- FeCrTeO₆ (space group P4₂nm): HSE06 calculated electronic band gap 2.82 eV